rhombohedral GaAl3S6 [R3, no. 146], +1.6% isotropic strain within the (0001) plane / PET-OMat-S (machine-learned potential) / energy difference ΔE with respect to the unstrained lattice 5.311 meV atom⁻¹ / average in-plane stress (tensile positive) 2.921 GPa
orthorhombic B4N3P [Pmm2, no. 25], +1.2% [010] uniaxial strain / GFN1-xTB (tight binding) / energy difference ΔE with respect to the unstrained lattice 1.861 meV atom⁻¹ / longitudinal stress in uniaxial tension (+) or compression (−) 6.790 GPa
tetragonal Cd5S2SeTe2 [I-4m2, no. 119], +2.4% [001] uniaxial strain / AM05 / energy difference ΔE with respect to the unstrained lattice 1.345 meV atom⁻¹ / longitudinal stress in uniaxial tension (+) or compression (−) 0.610 GPa
trigonal Co5PdNi4 [P3m1, no. 156], -0.75% isotropic strain within the (0001) plane / SevenNet-0 (machine-learned potential) / energy difference ΔE with respect to the unstrained lattice 1.589 meV atom⁻¹ / average in-plane stress (tensile positive) -2.987 GPa